Simulation summary

PBEsol gives NaBiO2 (space group R-3m) an electron effective mass of 0.34 electron masses.

PBE gives Hf3Ti6Cr4Ni (space group P63/mmc) a volume of 16 Å³ per atom.

When Fe0.5Ni0.5 (alloy, Fm-3m) is measured, the ordered moment is 2.6 μB (for Fe, neutron diffraction and magnetometry). AM05 predicts that L10 NiFe has a density of states within about 0.2 eV of the Fermi level of 0.633 states/eV per atom, a mean Fermi velocity of 4.573 10⁵ m/s, a spin polarisation near the Fermi level of -40.58 % and a largest spin moment on one atom of 2.584 μB.

r²SCAN gives ThPt2 (space group Fd-3m) (on the lattice of ThIr2) (remark: doubtful: differences from other cells or methods may come from unequal k-meshes, smearings or other settings) a bulk modulus of 232 GPa.

PBEsol gives ordered Sn0.25Ge0.75Se0.5S0.5 (space group Pm) (+3% (001) biaxial strain) an electron effective mass of 0.28 electron masses.

MACE-MPA-0 (machine-learned potential) gives Ba2ScBiO6 (space group P4/mmm) a shear modulus (Hill average) of 66.68 GPa, a Young's modulus (Hill average) of 165.5 GPa, a Poisson's ratio (Hill average) of 0.241, a longitudinal speed of sound in a polycrystal of 5.407 km/s, a transverse speed of sound in a polycrystal of 3.158 km/s and an elastic Debye temperature of 418.1 K.

PBEsol gives Cu2MnGaSe4 (space group I-4) (+1.6% (001) biaxial strain) a magnetic moment of 0.5 μB per atom.

r²SCAN+D3(BJ) predicts that B4N3P (space group P-6m2) has a theoretical band gap of 0.2 eV.

PBE predicts that Rb2Mg2SbBi (space group P4mm) (+1% uniaxial strain along [001]) has an energy relative to the unstrained cell of 0.205 meV/atom and a uniaxial stress, positive in tension of 0.196 GPa.

PBE predicts that a nanosheet of ordered HfSe1.5S0.5 (uniaxially strained by +1.6% along a shortest lattice vector) has an electron affinity of 5.0 eV.

PBEsol gives Si2GeC (space group P-4m2) a volume of 15 Å³ per atom.

PBEsol predicts that a nanosheet of ordered SbOCl0.5Br0.5 (uniaxial strain of +2.4% in the sheet plane, transverse to the shortest primitive vector) has a hole mass (harmonic mean over directions) of 0.650 m_e, an energy relative to the unstrained cell of 3.006 meV/atom and a uniaxial stress, positive in tension of 1.782 N/m.

HSEsol predicts that a nanosheet of ordered TiSe0.25S1.75 (uniaxially strained by +1.5% along a shortest lattice vector) (remark: doubtful: the cells may differ in a second way, such as a distortion that only some of them made, so their differences needn't come from the stated change) has a theoretical smallest direct gap of 0.533 eV.

CHGNet 0.3.0 (machine-learned potential) gives Ce2ZrO6 (space group I4/mmm) a volume of 13 Å³ per atom.

MACE-MPA-0 (machine-learned potential) gives Pb2TiZrO6 (space group P4/mmm) a formation energy of -2.5 eV per atom.

PET-MAD-S 1.6 (machine-learned potential) gives BiSb (space group Fm-3m) a volume of 32 Å³ per atom.